First-principles data

Ge₆S₃SeTe₂ [P1], neutral Se antisite on the Te site (site 1 of 2), 24-atom cell, chemical potentials of the pure elements by HSE06 (remark: doubtful: it includes the strain energy of another functional's geometry) → formation energy E_f -0.47 eV
In₃As₂Sb [P3̄m1], neutral In-site vacancy (next to 6 As), 24-atom cell, chemical potentials of the pure elements by MS-PBEl (remark: doubtful: it includes the strain energy of another functional's geometry) → formation energy E_f 1.37 eV